Simulation summary

cubic ScHf₃N₄(210) [Pm-3m, no. 221] (terminated by ScHfN₂ over Hf₂N₂) was studied in DFT (r2SCAN), where its work function equals 2.40 eV.